First-principles data

compound & space group & case & functional & remark & result & observed \\
\hline
orthorhombic TiGe$_2$O$_6$ & Pnnm, No. 58 & - & r²SCAN+U & - & net moment 0.0 μB per atom & - \\
trigonal Sr$_3$Ni$_2$H$_9$ (strontium nickel hydride) & P$\bar{3}$m1, No. 164 & - & r2SCAN & - & shear modulus 42 GPa; Young's modulus 101 GPa & - \\
tetragonal Ag$_4$TeO$_5$ & I4/m, No. 87 & (101)-oriented surface & r2SCAN & - & ionization potential 5.7 eV & - \\
Pd3Si & Pnma & - & the RPA on formation and cohesion (on r²SCAN's orbitals) & - & formation energy by the RPA -0.58 eV per atom; cohesive energy by the RPA 4.37 eV per atom & formation enthalpy = -253 kJ/mol (298 K) \\
tetragonal TaMn$_2$Fe$_6$ intermetallic & I4$_1$/amd, No. 141 & (105)-oriented surface & r2SCAN & - & surface energy 2.4 J/m² & - \\
B20 FeSi & - & - & r2SCAN & the magnetic order is undecided & net moment 0.0 μB per atom & FeSi (phase not stated): saturation moment per atom = 0.1 μB (5 K, disordered alloy, per Fe atom, magnetisation measurements) \\
triclinic Cu$_5$O$_4$F & P$\bar{1}$, No. 2 & - & r2SCAN & - & calculated band gap 0.3 eV & - \\
BaCaAuAs2 & C2/m & no spin & r2SCAN & - & volume 27 Å³ per atom & - \\
orthorhombic K$_2$CoO$_3$ (potassium cobalt oxide) & Cmcm, No. 63 & - & r2SCAN & - & bulk modulus 62 GPa & - \\
triclinic C$_{26}$H$_{26}$O$_2$N$_{10}$S$_{14}$ & P$\bar{1}$, No. 2 & - & HSE06+D3 & - & calculated band gap 0.3 eV & - \\
trigonal Sc$_3$Ga$_2$ intermetallic & P$\bar{3}$m1, No. 164 & - & r2SCAN & - & net moment 0.0 μB per atom & - \\
cubic MnMo$_2$O$_4$ (manganese molybdenum oxide) & Fd$\bar{3}$m, No. 227 & - & r²SCAN+U & - & calculated least direct gap 2.73 eV & - \\
Nb3W3Mn7 & R3m & (0001) surface & r2SCAN & - & surface energy 2.6 J/m² & - \\
monoclinic Al$_3$MgGeN$_5$ & Pm, No. 6 & - & r2SCAN & - & energy of formation -1.3 eV per atom & - \\
LuCoB2O6 & P-1 & - & r²SCAN+U & - & density 6.72 g/cm³ & - \\
Ni2Sc2O5 & Cmcm & - & r²SCAN+U & - & calculated least direct gap 3.49 eV & - \\
hexagonal TaCo$_2$As$_3$ (tantalum cobalt arsenide) & P$\bar{6}$m2, No. 187 & - & r²SCAN+rVV10 & - & largest atomic moment 0.93 μB; magnetisation 0.00 T; size of the spin polarisation at Fermi level 0.00 %; lead of parallel spins over the best other order -15 meV per magnetic atom & - \\
hexagonal Co$_5$Si$_3$ (cobalt silicide) & P6$_3$/mcm, No. 193 & (10$\bar{1}$1)-oriented surface & r2SCAN & - & work function 4.8 eV & - \\
CdSiN2 & Pna21 & - & HSE06 & - & calculated least direct gap 3.38 eV; density 5.93 g/cm³; energy above competing phases 82 meV/atom & - \\
cubic ZnGa$_2$S$_4$ (zinc gallium sulfide) & Fd$\bar{3}$m, No. 227 & - & r2SCAN & - & electronic permittivity 6.97; lowest optical vibration at Γ 75 cm⁻¹; highest vibration at Γ, with the longitudinal shift 397 cm⁻¹ & - \\
trigonal Na$_2$MnSc$_2$O$_5$ (sodium manganese scandium oxide) & P3m1, No. 156 & - & r2SCAN & - & density 3.80 g/cm³; cohesive energy 5.63 eV/atom & - \\
cubic V$_2$SiO$_4$ & Fd$\bar{3}$m, No. 227 & - & HSE06 & - & calculated band gap 3.1 eV & - \\
orthorhombic GeIr$_2$O$_5$ & Pmc2$_1$, No. 26 & - & r2SCAN & - & largest atomic moment 0.20 μB; magnetisation 0.00 T; size of the spin polarisation at Fermi level 0.00 %; lead of parallel spins over the best other order -9 meV per magnetic atom & - \\
orthorhombic BeSiN$_2$ & Pmc2$_1$, No. 26 & - & r2SCAN & - & density 3.26 g/cm³; energy above competing phases -139 meV/atom; cohesive energy 5.91 eV/atom & BeSiN2 (wurtzite, P63mc): density = 3.24 g/cm³ (calculated from lattice parameters, X-ray) \\